DFT-r2SCAN predicts that Al at the (11-24)[1-100] symmetric tilt grain boundary in hcp Ru (one solute atom per 0.65 nm²) (remark: not checked against measurements; the host has moments that may be an artifact) has a free-surface segregation energy from a substitutional site in bulk Ru (negative if bound) (solute at its most stable site on either fracture surface) of -1.40 eV.